formula  space group  case  method  calculated electronic band gap [eV]
As1 Ga1 In2 P2 (100) surface  I-4m2, No. 119  4.1 Å thin film  DFT-HSE06  2.0